Computed values

- amorphous InGaZnO4 of low density (5.53 g/cm³), O atom (bonded to 1 In, 1 Ga and 1 Zn; 3.14 Å from the defect) at interstitial H (charge +1; as a hydroxyl; nearest metals Zn at 2.4 Å, Ga at 2.5 Å, Ga at 2.5 Å, In at 2.6 Å and In at 3.0 Å): r²SCAN (remark: not checked against measurements; a learned potential made the glass; without the cell's charged background, about 0.2 eV higher per unit of positive charge; with the core hole its sign may differ) initial-state O 1s core-level shift (CLS) from the mean O binding energy in the defect-free film -0.09 eV, O 1s BE shift (initial state only, same atom, defective minus pristine) 0.16 eV